B2 ZnSc
functional: HISS
density of states within about 0.4 eV of the Fermi level: 0.498 states/eV per atom

Lu2Si2O7 in C2/m, #12, substitutional Se on the Si site, 1-in-6 replacement
functional: r²SCAN+D3(BJ)
substitution energy: 8.10 eV

RhTi2Si2 in P4/mbm, #127, neutral Si on the Rh site, 30-atom supercell
functional: r2SCAN meta-GGA
mean outward shift of the defect site's first shell of neighbours: 0.086 Å
largest shift of a host atom: 0.087 Å

Mg5S4Se in I4/mmm, #139, (100) surface, slab thickness = 3.7 Å
functional: HSE06 hybrid DFT
mean distance to the nearest neighbour: 2.402 Å
distance between the film's outermost nuclei: 2.609 Å
shortest distance between two atoms: 2.379 Å

Sn3Sb2Se6 in P-31m, #162, substitutional Cu on the Sn site (site 2 of 2), 1-in-9 replacement
functional: r2SCAN meta-GGA
remark: doubtful
density of states within about 0.4 eV of the Fermi level: 0.182 states/eV per atom

AlLuO3 in Imma, #74, neutral vacancy on the O sublattice (3-fold site), 40-atom supercell
functional: HSE06 hybrid DFT
calculated widest gap near the Fermi level: 3.303 eV
calculated gap between filled and empty levels: 2.873 eV

Pd5LaGe2 in C2/m, #12
functional: TM
calculated band gap: 0.00 eV

La3RhNi2Sn3 in P-62m
functional: DFT (PBEsol)
density of states within about 0.2 eV of the Fermi level: 0.449 states/eV per atom
shear modulus (Hill average): 46.42 GPa
Young's modulus (Hill average): 119.9 GPa
elastic constant C11: 144.0 GPa
elastic constant C12: 55.68 GPa
elastic constant C13: 78.32 GPa

KIrF6 in R-3m, (11-20) surface, 3.8 Å film
functional: r2SCAN meta-GGA
ionization potential: 7.18 eV

Mo3WS2Se6 in Pm, #6
functional: r²SCAN50
calculated widest gap near the Fermi level: 2.953 eV
calculated gap between filled and empty levels: 2.953 eV

MgV2Ir3 in P4/mmm, (110) surface, 9.9 Å film
functional: BLYP
remark: doubtful: it includes the strain energy of another functional's geometry
surface energy: 1.88 J/m²

HfZrAs2S2 in Imm2, (100) surface, 5.3 Å film
functional: r2SCAN meta-GGA
remark: doubtful
density of states within about 0.2 eV of the Fermi level: 0.394 states/eV per atom

Cu3K2Se4O12 in P-1, #2, neutral vacancy on the Se sublattice (site 1 of 2), 42-atom supercell
functional: DFT (PBEsol)
net spin moment of the cell: 3.98 μB
largest spin moment on one atom: 0.608 μB

CuIr2O6 in P42/mnm, #136, (100) surface, slab thickness = 8.9 Å
functional: HSE06 hybrid DFT
work function: 7.21 eV

In2Ni9La in P4/mbm, #127, (100) surface, slab thickness = 8.2 Å
functional: HSE06 hybrid DFT
remark: doubtful
work function: 4.05 eV

Co2BaSi2 in I4/mmm, #139
functional: DFT (PBEsol)
bulk modulus: 78 GPa

BiPbCsCl6 in P312, #149, (11-20) surface, slab thickness = 14.6 Å
functional: HSE06 hybrid DFT
surface energy: 0.14 J/m²

Hf4GeSi in P4/mcc, #124, (101) surface, slab thickness = 4.1 Å
functional: DFT (PBEsol)
density of states within about 0.2 eV of the Fermi level: 1.125 states/eV per atom

SnInZn2Ba in P4/nmm, #129, (100) surface, slab thickness = 4.6 Å
functional: PET-OMAD-S (machine-learned potential)
surface energy: 0.69 J/m²

Ni2PdCoFe4 in I4mm, #107, (100) surface, slab thickness = 5.4 Å
functional: r2SCAN meta-GGA
work function: 4.64 eV

Ti3Sb in I4/mcm, #140, (101) surface, slab thickness = 9.3 Å
functional: HSE03
density of states within about 0.2 eV of the Fermi level: 0.679 states/eV per atom

Al9TaTi2 in Fmmm, #69
functional: r2SCAN meta-GGA
density of states within about 0.4 eV of the Fermi level: 0.330 states/eV per atom

ThCs2Cl6 in Fm-3m, #225, substitutional K on the Cs site, 1-in-8 replacement
functional: OFR2
remark: doubtful: it includes the strain energy of another functional's geometry
substitution energy: 0.56 eV

Zn3CdSe3Te in R3m, #160, substitutional In on the Cd site, 1-in-4 replacement
functional: r2SCAN meta-GGA
lattice constant a: 8.409 Å
lattice constant c: 10.13 Å
mean distance from the doped site to its 4 nearest neighbours: 2.738 Å
change in volume per atom: 0.938 %